First-principles data

Crystal; Symmetry; System; Method; Surface energy σ [J/m^2]
La6N5; C2/m; (131) surface; r2SCAN; 0.64
Rh6Sn3B2Bi2; P-62m; (21-30) surface; r2SCAN; 1.10
Ru2GeP; P21/m; (101) surface; r2SCAN; 1.60
SrCaAl2Si2N6; P1; (010) surface; r2SCAN+rVV10; 1.67